First-principles data

## beryllium aluminum tantalum oxide (BeAl2Ta2O9) (R-3c, no. 167)
DFT (r2SCAN) results
elastic shear modulus: 153 GPa
E: 383 GPa

## palladium silicide (I4/mmm, no. 139)
DFT (r2SCAN) results
elastic shear modulus: 45 GPa
E: 124 GPa

## tantalum silver boride (Ta2AgB3) (P-3m1, no. 164)
r²SCAN+rVV10 results
elastic shear modulus: 116 GPa
E: 296 GPa

## NiAs-type NiTe (P63/mmc)
DFT (r2SCAN) results
elastic shear modulus: 34 GPa
E: 85 GPa

## palladium platinum sulfide (PdPt3S4) (P4_2/m, no. 84)
DFT (r2SCAN) results
elastic shear modulus: 50 GPa
E: 136 GPa

## Lu3GeS2 (Immm, no. 71)
DFT (r2SCAN) results
elastic shear modulus: 64 GPa
E: 156 GPa

## columbite-type magnesium metavanadate
r²SCAN+U results
elastic shear modulus: 68 GPa
E: 177 GPa

## Ga3OCl5 (P-1, no. 2)
DFT (r2SCAN) results
elastic shear modulus: 5 GPa
E: 12 GPa

## RuAsSe (P21)
r²SCAN+rVV10 results
elastic shear modulus: 102 GPa
E: 249 GPa

## ordered Ga0.25Al0.75As (P6_3mc, no. 186)
r²SCAN+rVV10 results
elastic shear modulus: 45 GPa
E: 113 GPa

## rhombohedral ZnPrPO
DFT (r2SCAN) results
elastic shear modulus: 56 GPa
E: 141 GPa

## Ge2Mo2N5 (P6_3/mmc, no. 194)
DFT (r2SCAN) results
elastic shear modulus: 73 GPa
E: 180 GPa